A surface O atom (bonded to 3 Al, and to Si of the adsorbate; 0.1 Å above the adsorbate-free surface's top heavy atom; one of 3 alike) beside reacted Si2Cl6 (split into Cl5Si2 (on Al and O) and Cl (on Al)) on bare α-Al2O3(0001) (coverage 0.73 per nm²) was studied in HSE06 ΔSCF on r2SCAN+rVV10 geometries (remark: its lab check passed, but had no case like this; other products may be lower), where its BE(O 1s) relative to E<sub>vac</sub> of the surface prior to adsorption (single-line experimental calibration) equals 536.70 eV and its ΔE<sub>B</sub>(O 1s) relative to the substrate line equals 1.46 eV.

A surface O atom (bonded to 2 Hf, and to Zr of the adsorbate; level with the adsorbate-free surface's top heavy atom) beside intact adsorbed ZrCl4 on clean m-HfO<sub>2</sub>(-111) (coverage 0.76 per nm²) was studied in HSE06 ΔSCF on r2SCAN+rVV10 geometries (remark: its lab check passed, but had no case like this; partly dissociated, with a bond stretched by over 18%), where its BE(O 1s) relative to E<sub>vac</sub> of the surface prior to adsorption (single-line experimental calibration) equals 535.64 eV and its ΔE<sub>B</sub>(O 1s) relative to the substrate line equals 0.16 eV.

An O atom (bonded to 4 Hf at 2.05 to 2.69 Å; 2.1 Å from the defect's centre; 3.4 Å into the amorphous HfO2 from the electrode's outer plane) at an O vacancy (2.2 Å into the amorphous HfO2 from the electrode's outer plane) in a stack of amorphous HfO2 between Ru(0001) electrodes was studied in LAK ΔSCF on r2SCAN geometries (remark: atoms' shifts narrowly missed their lab check; one small model of the interface; the stack has a lower, rebuilt form; includes a wider rearrangement of the stack; the oxide's binding energies are probably too high), where its O 1s XPS peak position in binding energy (E<sub>F</sub> = 0, calibrated to one measured peak) equals 530.20 eV.

A surface O atom (bonded to 2 H and Si; donating an H bond to O; level with the adsorbate-free surface's top heavy atom) beside reacted HBr (split into Br (with no bond to the surface) and H (on O)) on Si(100)-(2×1), with one OH and one H on each dimer, and every OH on the same side of the row (coverage 0.85 per nm²) was studied in HSE06 ΔSCF on r2SCAN+rVV10 geometries (remark: its lab check passed, but had no case like this; other products may be lower), where its BE(O 1s) relative to E<sub>vac</sub> of the surface prior to adsorption (single-line experimental calibration) equals 538.20 eV.